Computed values

ordered Hf0.5Zr0.5O2 in Pc, Sc_Hf-F_O complex, polar orthorhombic phase, Hf and Zr in alternate (001) planes, charge -1, spin 1/2, on the O site with 2 Hf and 1 Zr at a mean 2.11 Å, about C1 symmetry, nucleus: Zr with 7 O at 2.06 to 2.26 Å, 3.52 Å from the atom with the most spin | HSE06 (remark: hardly checked against measurements for such a metal; much of the isotropic part may be the PAW potential's error; the isotropic part is numerically unsure by about 3 MHz; the orbital term is left out, and may be large; the isotropic part lacks core polarization) | isotropic ⁹¹Zr HFCC -14.0 MHz
monoclinic zirconium dioxide, Mg_Zr-C_O complex, charge 0, spin 1, on the O site with 3 Zr at a mean 2.09 Å, about C1 symmetry, nucleus: Zr with 6 O at 2.11 to 2.20 Å and 1 C at 2.36 Å, 2.36 Å from the atom with the most spin | DD-PBE0 on HSE06 geometries (remark: the isotropic part is numerically unsure by about 3 MHz; the isotropic part lacks core polarization) | isotropic ⁹¹Zr HFCC -32.0 MHz